Computed values

Cu2IrO6 in Pnnm
functional: r2SCAN meta-GGA
imaginary part of the dielectric constant due to interband transitions at 0.5 eV: 30
imaginary part of the dielectric constant due to interband transitions at 0.75 eV: 26
imaginary part of the dielectric constant due to interband transitions at 1 eV: 34
imaginary part of the dielectric constant due to interband transitions at 1.25 eV: 29
imaginary part of the dielectric constant due to interband transitions at 1.5 eV: 21
imaginary part of the dielectric constant due to interband transitions at 2 eV: 18

Al2Cu2Ga in Pmmn
functional: r2SCAN meta-GGA
imaginary part of the dielectric constant due to interband transitions at 0.5 eV: 29
imaginary part of the dielectric constant due to interband transitions at 0.75 eV: 25
imaginary part of the dielectric constant due to interband transitions at 1 eV: 30
imaginary part of the dielectric constant due to interband transitions at 1.25 eV: 32
imaginary part of the dielectric constant due to interband transitions at 1.5 eV: 29
imaginary part of the dielectric constant due to interband transitions at 2 eV: 33

Br4LaRa in C2/c
functional: r2SCAN+rVV10
imaginary part of the dielectric constant due to interband transitions at 3 eV: 0.15
imaginary part of the dielectric constant due to interband transitions at 5 eV: 0.13

Al3La2Pt4Sc in P-4m2
functional: r2SCAN meta-GGA
imaginary part of the dielectric constant due to interband transitions at 3 eV: 8.8
imaginary part of the dielectric constant due to interband transitions at 5 eV: 8.1

ordered Ta0.5Nb0.5Ge2 in C2/m
functional: r2SCAN meta-GGA
imaginary part of the dielectric constant due to interband transitions at 3 eV: 24
imaginary part of the dielectric constant due to interband transitions at 5 eV: 12

CaMg5Sr2 in I4/mmm
functional: r2SCAN meta-GGA
imaginary part of the dielectric constant due to interband transitions at 3 eV: 4.7
imaginary part of the dielectric constant due to interband transitions at 5 eV: 1.7

Co3Cu2Ho in P6/mmm
functional: r2SCAN meta-GGA
imaginary part of the dielectric constant due to interband transitions at 3 eV: 13
imaginary part of the dielectric constant due to interband transitions at 5 eV: 6.4

SrAgZn in C2/m
functional: r2SCAN meta-GGA
imaginary part of the dielectric constant due to interband transitions at 0.5 eV: 85
imaginary part of the dielectric constant due to interband transitions at 0.75 eV: 39
imaginary part of the dielectric constant due to interband transitions at 1 eV: 24
imaginary part of the dielectric constant due to interband transitions at 1.25 eV: 20
imaginary part of the dielectric constant due to interband transitions at 1.5 eV: 19
imaginary part of the dielectric constant due to interband transitions at 2 eV: 16